First-principles data

compound & system & method & remark & result \\
\hline
TiN (100), bare & reaction [C6H6N]* + TiI4 → I* + [C6H6N]TiI3* at a full inhibitor layer of aniline (bound by aniline → C6H6N* + ½ H2; 4.5 per nm²), 1.78 nm² supercell & optB88-vdW//r2SCAN+rVV10 & not checked against measurements; a product has no bond to the surface, and might desorb; other bonds change too & reaction energy before product desorption, relative to the separated reactants 0.00 eV \\
amine-functionalized monoclinic HfO₂(001) bearing 3.8 bridging NH₂ and 3.8 bridging OH groups per square nanometer & reaction MoCl5 → MoCl4* + Cl*, 1.06 nm² supercell & optB88-vdW//r2SCAN+rVV10 & r2SCAN+rVV10 missed its lab check on barriers; a higher saddle may lie on the way; an unconfirmed saddle; the saddle may be that of another motion; the slab has a lower form & transition-state level, with the zero of energy at the separated reactants -1.65 eV \\
bare W(110) surface & tetrakis(dimethylamido)hafnium adsorbed on a full inhibitor layer of aniline (bound by aniline → C6H6N* + ½ H2; 2.7 per nm²), 1.48 nm² supercell & optB88-vdW//r2SCAN+rVV10 & not checked against measurements & adsorption energy of the intact molecule, negative when bound -1.12 eV \\
methyl-terminated amorphous SiO₂ with residual OH (2.8 Si-CH₃ and 1.4 OH per nm²), a model of SiOCH & reaction O-H* + Cu(dmap)2 → O-Cu(dmap)* + Hdmap (Cu(dmap)2 = bis(1-dimethylamino-2-propoxo)copper) at a full inhibitor layer of (dimethylamino)trimethylsilane (bound by SiMe3(NMe2) + H* → SiC3H9* + C2H7N; 0.7 per nm²), 1.45 nm² supercell & rev-vdW-DF2//r2SCAN+rVV10 & not checked against measurements; one patch of a glass that a learned potential made; the slab may have a lower form & transition-state level, with the zero of energy at the separated reactants -0.16 eV; energy barrier with respect to the adsorbed state 0.63 eV; ETS(inhibited) − ETS(uninhibited), each at its best site 0.69 eV; reaction energy before product desorption, relative to the separated reactants -0.34 eV; reaction energy between isolated reactants and isolated products 0.64 eV \\
Ru(0001), with a quarter layer of O in hcp hollows (2×2) & reaction [C6H5N]* + Hf(NMe2)4 → NMe2* + [C6H5N]Hf(NMe2)3 (Hf(NMe2)4 = tetrakis(dimethylamido)hafnium) at a full inhibitor layer of aniline (bound by aniline → C6H6N* + ½ H2; 4.0 per nm²), less one molecule per cell,, 1.76 nm² cell & optB88-vdW//r2SCAN+rVV10 & not checked against measurements; the top may be a constrained point on the way into the layer & transition-state level, with the zero of energy at the separated reactants 1.29 eV; energy barrier with respect to the adsorbed state 2.61 eV \\
bare Cu(100) surface & reaction Ru(tmm)(CO)3 → Ru(tmm)(CO)2* + CO* (Ru(tmm)(CO)3 = tricarbonyl(trimethylenemethane)ruthenium) at a full inhibitor layer of (dimethylamino)trimethylsilane (bound by SiMe3(NMe2) → SiC5H14N* + ½ H2; 2.0 per nm²), 1.01 nm² supercell & rev-vdW-DF2//r2SCAN+rVV10 & not checked against measurements & transition-state level, with the zero of energy at the separated reactants 1.39 eV; energy barrier with respect to the adsorbed state 1.87 eV; ETS(inhibited) − ETS(uninhibited), each at its best site 1.89 eV; reaction energy before product desorption, relative to the separated reactants 0.80 eV \\
amorphous Al₂O₃ with a surface F density of 7.2 nm⁻² & bis(ethylcyclopentadienyl)ruthenium adsorbed on a full inhibitor layer of aniline (bound by aniline → aniline*; 0.9 per nm²), 1.11 nm² supercell & transition-state theory on rev-vdW-DF2//r2SCAN+rVV10 & not checked against measurements; one patch of a glass that a learned potential made; the slab has a lower form; with estimated vibrations & kB T² d ln k_des/dT for molecular desorption at 250 °C 0.67 eV; 150 °C rate constant for desorption as the intact molecule, as log10(k/s⁻¹) 10.2; 250 °C rate constant for desorption as the intact molecule, as log10(k/s⁻¹) 11.8; 350 °C rate constant for desorption as the intact molecule, as log10(k/s⁻¹) 12.8 \\